{"compound": "K6AsBi", "space_group": "P-6m2", "system": "(11-20) surface, 8.9 Å film", "method": "r2SCAN", "electron affinity χ [eV]": 2.61}
{"compound": "orthorhombic WP", "system": "(010) slab, t_film = 4.8 Å", "method": "r²SCAN+SOC", "DOS within ~0.2 eV of EF [states/eV per atom]": 0.473}
{"compound": "YMn₂PN", "space_group": "#63", "system": "(100) slab, t_film = 3.6 Å", "method": "SOGGA", "remark": "doubtful: it includes the strain energy of another functional's geometry", "γ_surf [J/m²]": 2.38}
{"compound": "AuNiSb", "space_group": "#216", "method": "MACE-MPA-0 (machine-learned potential)", "remark": "without LO-TO splitting", "maximum zone-center phonon frequency (no LO-TO splitting) [1/cm]": 163}